compound, space group, functional, remark, highest zone-center phonon [cm-1]
orthorhombic TiAl3, "Cmmm, #65", PBEsol, without LO-TO splitting, 364